Simulation summary

Compound & Space group & System & Method & Magnetic moment per atom [Bohr magnetons per atom] & experiment \\
\hline
Mn2FeIn & P4/mmm & - & PBEsol+SOC & 1.79 & - \\
Heusler TaCo$_{2}$Al & - & uniaxial strain ε = -2.25% along [110] & DFT-HSE06 & 0.50 & unstrained TaCo2Al (L2_1, Fm-3m): saturation moment per atom = 0.375 μB \\